Computed values

* hydrogenated amorphous silicon, with 10% H (modelled as H12Si108), reaction Si-Si + H2 → Si-H + H-Si of one molecule with one Si-Si bond, at one 2.44 Å bond picked as typical, with the attacked Si bonded to 4 Si, and the leaving Si to 4 Si at angles of 99°, 107° and 132° to the bond: r2SCAN on r2SCAN+rVV10 geometries (remark: the same calculation in r2SCAN+rVV10 missed its lab check on reaction energies; a learned potential made the glass; some cells of the glass have a lower form) energy change on reaction, starting from the free gas and the gas-free glass (negative when favoured) 0.80 eV